According to DFT (PBEsol), CaMgO4Sr2 (I-4m2) (remark: doubtful: the cell and its end members may not have kept one structure) has an energy of mixing from SrCaO2 and SrMgO2 in the I41/amd structure of 23.71 meV/atom.